{"compound": "Cd3SiO4F2", "space_group": "#36", "method": "HSE06", "theoretical smallest valence-to-conduction band separation at the same k-point [eV]": 2.93, "theoretical fundamental gap including spin–orbit effects [eV]": 2.91, "calculated density [g cm⁻³]": 6.10, "E_hull (compound itself excluded from the hull) [meV atom⁻¹]": 40}
{"compound": "Ag7ZnMnGa7O8S8", "space_group": "#1", "method": "r2SCAN", "bulk modulus K [GPa]": 57}